| compound | system | functional | remark | electron affinity [eV] |
|---|---|---|---|---|
| Te2W | two-dimensional structure | rev-vdW-DF2 | - | 3.83 |
| Bi2Te3 | two-dimensional structure, 2L, θ = 180°, Te aligned over a deeper Te atom | rev-vdW-DF2 | doubtful | 4.52 |